First-principles data

α-cristobalite SiO2(101) surface with 4.9 single silanol groups per nm², O atom (in C8H24GeO2SbSi2; bonded to C and Ge; accepting an H bond from O; one of 2 alike) of the adsorbed product of the step O-Ge(OMe)3* + Sb(SiMe3)3 → O-Ge(OMe)2(Sb(SiMe3)2)* + SiMe3(OMe) (earlier: Ge(OMe)4 binds at O-H and loses OMe as MeOH), adsorbed at a surface density of 0.61 × 10¹⁴ per cm² / r2SCAN ΔSCF on r2SCAN+rVV10 geometries (remark: not checked against measurements; the product may have lower forms) / initial-state part of the O 1s shift (relative to O bonded to C and Ge in gaseous Ge(OMe)4) 0.94 eV
hydroxylated hexagonal La2O3(0001), with 10.0 OH per nm², surface O atom (bonded to 3 La, and to Zr of the adsorbate; 0.1 Å below the adsorbate-free surface's top heavy atom) beside the adsorbed product of the step O-H* + O-Zr(C5H5)(NMe2)2* → (O)2Zr(C5H5)(NMe2)* + HNMe2 (earlier: ZrCp(NMe2)3 binds at O-H and loses NMe2 as HNMe2), coverage 0.83 per nm² / r2SCAN ΔSCF on r2SCAN+rVV10 geometries (remark: its lab check passed, but had no case like this; one of several forms of this termination; the surface is metastable, as it has a lower form; the substrate's O line converged slowly; the product may have lower forms) / initial-state part of BE(O 1s) − BE(substrate O 1s) 0.40 eV
H–Si(110) (one Si–H bond per top-layer atom), O atom (bonded to Ru; one of 2 alike) of intact adsorbed RuO4, adsorbed at a surface density of 0.80 × 10¹⁴ per cm² / r2SCAN ΔSCF on r2SCAN+rVV10 geometries (remark: not checked against measurements; at best metastable, as a reacted form is lower; a bond of the surface opens) / initial-state contribution to the O 1s core-level shift relative to O bonded to Ru in gas-phase RuO4 -1.03 eV
α-Al2O3 (0001) (hydroxylated, bridging OH: 15.3 nm⁻²), O atom (in C6H14O3V; bonded to V; accepting an H bond from O) of the adsorbed product of the step O-H* + VO(OiPr)3 → O-VO(OiPr)2* + iPrOH, adsorbed at a surface density of 0.73 × 10¹⁴ per cm² / r2SCAN ΔSCF on r2SCAN+rVV10 geometries (remark: not checked against measurements; the product may have lower forms) / initial-state part of the O 1s shift (relative to O bonded to V in gaseous VO(OiPr)3) -0.22 eV